DFT results

NaMg2InS4 in I-42m | HSE06 | mass density: 2.654 g/cm3 | average nearest-neighbor distance: 2.495 angstrom | a: 5.944 angstrom | unit-cell parameter c: 11.14 angstrom | mean separation ⟨d⟩ between sulfur and its 4 closest neighbors: 2.525 angstrom
CaPdAl6 in P4/mmm, -1.6% biaxial strain in the (001) plane | HSE06 | density of electronic states g(E) within roughly 0.2 eV on either side of the Fermi level: 0.254 states/eV per atom | direction-averaged in-plane stress σip (positive for tension): -1.398 GPa
BrI2Sc in C2/m, under an applied pressure of 3 GPa | rVV10 (remark: without LO-TO splitting) | highest-frequency Γ mode without LO–TO splitting: 267 1/cm
ordered SnS0.5Se0.25Te0.25 in Cm | r²SCAN | transverse elastic wave velocity in the polycrystal: 1.664 km s⁻¹ | Debye temperature from elastic constants: 180.9 K
ordered CGe0.5Si3.5 in R3m | HSE06 (remark: doubtful: it includes the strain energy of another functional's geometry) | formation enthalpy: 0.34 eV atom⁻¹
ordered Hf0.5Zr0.5IrAs in P-4m2 | BEEF-vdW | formation enthalpy: -0.84 eV atom⁻¹
Cs2F4Sr in I4/mmm, +1% equibiaxial strain in (001) | PET-OMAD-S+D3(BJ) (machine-learned potential) | E_strain: 1.115 meV atom⁻¹ | direction-averaged in-plane stress σip (positive for tension): 0.756 GPa
Al2O6ScY in P1 | PBEsol | frequency of the lowest Γ-point optical mode (negative values denote imaginary frequencies): 97.80 1/cm | one-third of the trace of the high-frequency dielectric tensor: 4.026 | directionally averaged long-wavelength refractive index: 2.007